Compound  Functional  Energy from the start [eV]
Si: silicon with 2 C and 1 Ni added, and 1 Si removed, structure 3c7b19  Ours   (PBEsol)  -0.22